Calculated properties

NaMgAs in P4/nmm, S substitutional on As (S_As), 1 of 8 replaced | GGA-PBEsol (remark: doubtful: it includes the strain energy of another functional's geometry) | energy of substitution -0.3 eV
LaAu in Cmcm, Li substitutional on Au (Li_Au), (001)-oriented, in-plane biaxial strain of -0.5%, 1 of 12 sites doped | vdW-DF (remark: doubtful: it includes the strain energy of another functional's geometry) | energy of substitution 1.9 eV
TaWMoP3 in P3m1, C substituting for P (next to 3 Ta and 3 W), 1 in 12 | GGA-PBEsol (remark: doubtful: it includes the strain energy of another functional's geometry) | energy of substitution 1.9 eV
ordered Hf0.5Ti0.5Si2 in F222, Zr substitutional on Hf (Zr_Hf), 1 of 6 replaced | GGA-PBEsol (remark: doubtful: it includes the strain energy of another functional's geometry) | energy of substitution -0.1 eV
TiMoSe4 in P-6m2, Bi substitutional on Mo (Bi_Mo), 1 of 4 replaced | DFT-LDA (remark: doubtful: it includes the strain energy of another functional's geometry) | energy of substitution 4.4 eV
InSb3Te6, Bi substituting for Te (site 5 of 6) in a sheet, 1 in 12 | DFT-LDA (remark: doubtful: it includes the strain energy of another functional's geometry) | energy of substitution 0.6 eV
Ge5Si in P21, Mn substitutional on Si (Mn_Si), 1 of 4 replaced | r²SCAN (remark: doubtful: it includes the strain energy of another functional's geometry) | energy of substitution 1.3 eV
SnSi2C3 in Cm, P substitutional on Si (P_Si) (site 1 of 4), 1 of 8 replaced | r2SCAN+D3(BJ) | energy of substitution 2.1 eV
anti-ThCr2Si2-type La2BiO2, Sb substitutional on Bi (Sb_Bi), 1 of 5 replaced | PBE+D3(BJ) (remark: doubtful: it includes the strain energy of another functional's geometry) | energy of substitution -0.1 eV
PtMoSe3Te in P3m1, I substitutional on Te (I_Te), 1 of 4 replaced | rev-vdW-DF2 | energy of substitution 0.3 eV
Pd5CaSe in P4/mmm, In substituting for Ca, 1 in 4 | GGA-PBE (remark: doubtful: it includes the strain energy of another functional's geometry) | energy of substitution 0.4 eV
baddeleyite-type NbNO in P21/c, Cl substituting for O, 1 in 8 | revTPSS (remark: doubtful: it includes the strain energy of another functional's geometry) | energy of substitution 4.0 eV